Calculated properties

formula, system, theory, remark, adsorbate binding energy Eb (more negative = stronger binding) [eV]
HfCl4 adsorbed on fluorinated α-Al2O3(0001) with 5.1 terminal F and 5.1 bridging F per nm², "adsorbed as the whole molecule, 0.73 per square nanometre", rev-vdW-DF2//r²SCAN+rVV10, not checked against measurements, -0.87
"H2O2/Si(111):CH3, with each top-layer Si bonded to a single CH3", "adsorbed as the whole molecule, 0.87 per square nanometre", RPBE-D3//r²SCAN+rVV10, "not checked against measurements; at best metastable, as a reacted form is lower in r2SCAN+rVV10", -0.16
B(OiPr)3 adsorbed on α-cristobalite SiO2(101) with 4.9 single silanols per nm², "adsorbed as the whole molecule, 0.61 per square nanometre", rev-vdW-DF2//r²SCAN+rVV10, the same calculation in r2SCAN+rVV10 missed its lab check, -0.84
PhSH adsorbed on amorphous HfO2 with 6.7 OH per nm², "adsorbed as the whole molecule, 0.84 per square nanometre", RPBE-D3//r²SCAN+rVV10, "not checked against measurements; one small patch, and a learned potential made the glass", -0.98